Zn3ZrMg2 (P4/mmm) by r2SCAN => mean atoms-in-molecules (AIM) charge on Mg 1.54 e, mean atoms-in-molecules (AIM) charge on Zr 1.02 e, mean atoms-in-molecules (AIM) charge on Zn -1.37 e
Na3Sr2YbSb2As (Amm2) by r2SCAN+rVV10 => mean atoms-in-molecules (AIM) charge on Na 0.77 e, mean atoms-in-molecules (AIM) charge on Sr 1.36 e, mean atoms-in-molecules (AIM) charge on Yb 1.32 e, mean atoms-in-molecules (AIM) charge on Sb -2.10 e, mean atoms-in-molecules (AIM) charge on As -2.16 e
LiAg3Br4 (I-42m) by r2SCAN+rVV10 => mean atoms-in-molecules (AIM) charge on Li 0.89 e, mean atoms-in-molecules (AIM) charge on Ag 0.49 e, mean atoms-in-molecules (AIM) charge on Br -0.59 e
C8H15N3S (P-1) by r2SCAN+rVV10 => mean atoms-in-molecules (AIM) charge on C 0.21 e, mean atoms-in-molecules (AIM) charge on H 0.10 e, mean atoms-in-molecules (AIM) charge on N -1.01 e, mean atoms-in-molecules (AIM) charge on S -0.16 e
AlBaGe3 (Fmm2) by r2SCAN => mean atoms-in-molecules (AIM) charge on Ba 1.27 e, mean atoms-in-molecules (AIM) charge on Al 1.36 e, mean atoms-in-molecules (AIM) charge on Ge -0.88 e
RhIrIn2 (Pmmm) by r2SCAN => mean atoms-in-molecules (AIM) charge on Rh -0.65 e, mean atoms-in-molecules (AIM) charge on Ir -0.95 e, mean atoms-in-molecules (AIM) charge on In 0.80 e
PuUK2S4 (P2/m) by r2SCAN+rVV10 => mean atoms-in-molecules (AIM) charge on K 0.80 e, mean atoms-in-molecules (AIM) charge on U 1.97 e, mean atoms-in-molecules (AIM) charge on Pu 1.76 e, mean atoms-in-molecules (AIM) charge on S -1.33 e
ZrScCa2O6 (P21/c) by r2SCAN => mean atoms-in-molecules (AIM) charge on Ca 1.60 e, mean atoms-in-molecules (AIM) charge on Sc 2.10 e, mean atoms-in-molecules (AIM) charge on Zr 2.63 e, mean atoms-in-molecules (AIM) charge on O -1.32 e
AgGa6 (P4/mmm) by r2SCAN => mean atoms-in-molecules (AIM) charge on Ag -0.25 e, mean atoms-in-molecules (AIM) charge on Ga 0.04 e
NaNiCo2F8 (Cmmm) by r2SCAN+U => mean atoms-in-molecules (AIM) charge on Na 0.90 e, mean atoms-in-molecules (AIM) charge on Ni 1.53 e, mean atoms-in-molecules (AIM) charge on Co 1.80 e, mean atoms-in-molecules (AIM) charge on F -0.75 e
LaPdIn5 (P4/mmm) by r2SCAN => mean atoms-in-molecules (AIM) charge on La 1.25 e, mean atoms-in-molecules (AIM) charge on Pd -0.88 e, mean atoms-in-molecules (AIM) charge on In -0.07 e
Zn4RhSc (F-43m) by r2SCAN => mean atoms-in-molecules (AIM) charge on Sc 1.59 e, mean atoms-in-molecules (AIM) charge on Rh -0.94 e, mean atoms-in-molecules (AIM) charge on Zn -0.16 e